First-principles data

Calculations on a neutral chromium vacancy defect in Tl₂Cr₂PbO₈ (R-3m, rhombohedral) (calculated in a cell of 26 atoms) with LDA yield a calculated maximum bandgap in the neighbourhood of the Fermi energy of 1.278 eV and a calculated E_LUMO − E_HOMO of 1.278 eV.